First-principles data

* germanium–thallium neutral-atom pair in isolation, lowest electronic state found, spin-unrestricted: scalar-relativistic r2SCAN expectation value of S² (0.35 Å apart) 1.76, expectation value of S² (0.4 Å apart) 0.75, expectation value of S² (0.45 Å apart) 0.76, expectation value of S² (0.5 Å apart) 0.76, expectation value of S² (0.6 Å apart) 0.75, expectation value of S² (0.7 Å apart) 0.75
* isolated system of two neutral antimony atoms, lowest electronic state found, spin-unrestricted: scalar-relativistic r2SCAN expectation value of S² (0.8 Å apart) 2.08, expectation value of S² (0.9 Å apart) 0.00, expectation value of S² (1 Å apart) 0.00, expectation value of S² (1.1 Å apart) 0.00, expectation value of S² (1.2 Å apart) 0.00, expectation value of S² (1.3 Å apart) 0.00
* germanium–tungsten neutral-atom pair in isolation, lowest electronic state found, spin-unrestricted: scalar-relativistic r2SCAN expectation value of S² (0.35 Å apart) 0.00, expectation value of S² (0.4 Å apart) 0.00, expectation value of S² (0.45 Å apart) 0.00, expectation value of S² (0.5 Å apart) 0.00, expectation value of S² (0.6 Å apart) 0.00, expectation value of S² (0.7 Å apart) 0.00
* an isolated pair of neutral N and Cr atoms, lowest electronic state found, spin-unrestricted: scalar-relativistic r2SCAN expectation value of S² (1.4 Å apart) 3.85
* manganese–lanthanum neutral-atom pair in isolation, lowest electronic state found, spin-unrestricted: scalar-relativistic r2SCAN expectation value of S² (0.7 Å apart) 0.00, expectation value of S² (0.8 Å apart) 0.00, expectation value of S² (0.9 Å apart) 0.00, expectation value of S² (1 Å apart) 0.00, expectation value of S² (1.1 Å apart) 0.00, expectation value of S² (1.2 Å apart) 0.00
* phosphorus–osmium neutral-atom pair in isolation, lowest electronic state found, spin-unrestricted: scalar-relativistic r2SCAN expectation value of S² (2 Å apart) 0.85
* an isolated pair of neutral Cs and Pt atoms, lowest electronic state found, spin-unrestricted: scalar-relativistic r2SCAN expectation value of S² (1.5 Å apart) 0.76, expectation value of S² (1.6 Å apart) 0.76, expectation value of S² (1.8 Å apart) 0.76, expectation value of S² (2 Å apart) 0.76, expectation value of S² (2.2 Å apart) 0.76, expectation value of S² (2.4 Å apart) 0.76
* palladium–indium neutral-atom pair in isolation, lowest electronic state found, spin-unrestricted: scalar-relativistic r2SCAN expectation value of S² (0.8 Å apart) 0.76, expectation value of S² (0.9 Å apart) 3.76, expectation value of S² (1 Å apart) 3.76, expectation value of S² (1.1 Å apart) 3.76, expectation value of S² (1.2 Å apart) 3.76, expectation value of S² (1.3 Å apart) 0.77
* an isolated pair of neutral Li and Bi atoms, lowest electronic state found, spin-unrestricted: scalar-relativistic r2SCAN expectation value of S² (0.125 Å apart) 0.00, expectation value of S² (0.15 Å apart) 0.00, expectation value of S² (0.2 Å apart) 0.00, expectation value of S² (0.25 Å apart) 0.00, expectation value of S² (0.3 Å apart) 0.00, expectation value of S² (0.35 Å apart) 0.00
* molybdenum–lutetium neutral-atom pair in isolation, lowest electronic state found, spin-unrestricted: scalar-relativistic r2SCAN expectation value of S² (0.8 Å apart) 0.75, expectation value of S² (0.9 Å apart) 0.75, expectation value of S² (1 Å apart) 0.75, expectation value of S² (1.1 Å apart) 0.75, expectation value of S² (1.2 Å apart) 0.76, expectation value of S² (1.3 Å apart) 0.75
* fluorine–tellurium neutral-atom pair in isolation, lowest electronic state found, spin-unrestricted: scalar-relativistic r2SCAN expectation value of S² (1.1 Å apart) 0.76, expectation value of S² (1.2 Å apart) 0.76, expectation value of S² (1.3 Å apart) 0.76, expectation value of S² (1.4 Å apart) 0.76, expectation value of S² (1.5 Å apart) 0.76, expectation value of S² (1.6 Å apart) 0.76
* an isolated pair of neutral Sc and La atoms, lowest electronic state found, spin-unrestricted: scalar-relativistic r2SCAN expectation value of S² (0.3 Å apart) 0.39, expectation value of S² (0.35 Å apart) 2.01, expectation value of S² (0.4 Å apart) 2.01, expectation value of S² (0.45 Å apart) 6.01, expectation value of S² (0.5 Å apart) 2.07, expectation value of S² (0.6 Å apart) 2.00